DFT results

Task: estimate the HISS result for oxygen vacancy near the a-HfO₂/a-InGa₃Zn₂O₈ interface (layer: amorphous HfO₂, distance from interface 2: 0.9 Å, bonded atoms: 2 Hf + 1 Zn) (remark: one site in one model; a metastable level in HSE06; not converged with the cell's size; the same calculation in HSE06 missed its lab check).
Answer: Et − Ev (+1/0), a-InGa₃Zn₂O₈ 3.61 eV

Q: What does TASK give for N-decorated O vacancy near the interface of amorphous Al₂O₃ on amorphous InGa₃Zn₂O₈ (0.3 Å deep in a-InGa₃Zn₂O₈, measured from interface 1) (remark: one site in one model; the glass itself may hold the carrier; includes a wider rearrangement of the stack; the same calculation in HSE06 missed its lab check)?
A: The Et − Ev (+2/0), a-InGa₃Zn₂O₈ is 0.90 eV.